## PdBe4Cd (F-43m)
phonons alone in r2SCAN, at 300 K results
mean free path of electrons at 300 K in r2SCAN: 20.8 nm

## HfTiRu2 (P4/mmm)
phonons alone in r2SCAN, at 300 K results
mean free path of electrons at 300 K in r2SCAN: 42.9 nm

## CsCl-type ZnY
phonons alone in r2SCAN, at 300 K results
mean free path of electrons at 300 K in r2SCAN: 3.2 nm

## Pd₃AuTl₂Se (palladium gold thallium selenide) (I4/mmm)
phonons alone in r2SCAN, at 300 K results
mean free path of electrons at 300 K in r2SCAN: 5.2 nm